First-principles data

crystal; symmetry; theory; computed band gap [eV]
Au₃Bi₂CsK₂; P6₃/mmc; HSE06; 0.92